Calculated properties

We ran r2SCAN+rVV10 on the interface between iron(110) and wolframite-type indium tantalate (010) and found that its interface spacing is 1.65 Å.

When the interface between barium(110) and fluorite-type calcium fluoride (111) is calculated with r2SCAN+rVV10, the interface spacing is 2.70 Å.

We ran r2SCAN+rVV10 on the interface between rhodium(111) and alumina(100) (β-gallia type) and found that its interface spacing is 2.43 Å.

When the interface between titanium aluminide (101) and rhombohedral perovskite-type lanthanum aluminate (11−20) is calculated with r2SCAN+rVV10, the interface spacing is 1.40 Å.

When the interface between cadmium(0001) and wolframite-type zinc tungstate (010) is calculated with r2SCAN+rVV10, the interface spacing is 2.66 Å.